Calculated properties

## monoclinic hafnium(IV) oxide (P21/c), interstitial Ta, lowest-energy structure taken separately for each charge
DD-r2SCAN results
remark: the supercell may bias an open shell's anisotropy; not checked against measurements
slope of the formation energy with tensile biaxial strain in the (001) plane (charge 0): -255 meV/%
slope of the formation energy with tensile strain under uniaxial stress along [100] (charge 0): -119 meV/%

## sapphire (aluminum(III) oxide), Hf-on-Al substitution complexed with the O vacancy, lowest-energy structure taken separately for each charge
DFT (r2SCAN) results
remark: the spin is unsure; the supercell may bias an open shell's anisotropy; not checked against measurements
slope of the formation energy with tensile biaxial strain in the (001) plane (charge -1, Fermi level at the valence band top): -336 meV/%
slope of the formation energy with tensile strain under uniaxial stress along [100] (charge -1, Fermi level at the valence band top, minimum over orientations): -159 meV/%
slope of the formation energy with tensile strain under uniaxial stress along [100] (charge -1, Fermi level at the valence band top, maximum over orientations): -69 meV/%

## alpha-quartz silicon(IV) oxide (P3221), B-on-Si substitution complexed with a Mg-on-Si substitution, lowest-energy structure taken separately for each charge
DD-r2SCAN results
remark: the supercell may bias an open shell's anisotropy; not checked against measurements
slope of the formation energy with tensile biaxial strain in the (001) plane (charge -2, Fermi level at the valence band top): -37 meV/%
slope of the formation energy with tensile strain under uniaxial stress along [100] (charge -2, Fermi level at the valence band top, minimum over orientations): -44 meV/%
slope of the formation energy with tensile strain under uniaxial stress along [100] (charge -2, Fermi level at the valence band top, maximum over orientations): 29 meV/%

## cubic diindium trioxide, C-on-O substitution complexed with a Sn-on-In substitution, lowest-energy structure taken separately for each charge
DD-r2SCAN results
remark: the pair may not be bound; the supercell may bias an open shell's anisotropy; not checked against measurements
slope of the formation energy with tensile biaxial strain in the (001) plane (charge +2, Fermi level at the valence band top, minimum over orientations): -133 meV/%
slope of the formation energy with tensile biaxial strain in the (001) plane (charge +2, Fermi level at the valence band top, maximum over orientations): 61 meV/%
slope of the formation energy with tensile strain under uniaxial stress along [110] (charge +2, Fermi level at the valence band top, minimum over orientations): -86 meV/%
slope of the formation energy with tensile strain under uniaxial stress along [110] (charge +2, Fermi level at the valence band top, maximum over orientations): 76 meV/%